At the MS2 level, GeHfO₄ (Cmmm, no. 65) (remark: doubtful: it includes the strain energy of another functional's geometry) shows a formation energy per atom of -2.69 eV per atom.
At the r2SCAN level, Ge₂Te₅V₂ (P3̄m1, no. 164) (-1.5% (0001) biaxial strain) shows a computed band gap of 0.00 eV.